First-principles data

monoclinic S8TiV2Zr (C2/m) by DFT (LDA) (remark: doubtful: it includes the strain energy of another functional's geometry) -> excess enthalpy over a mechanical mixture of P2/m TiVS4 and P2/m ZrVS4 9.948 meV/atom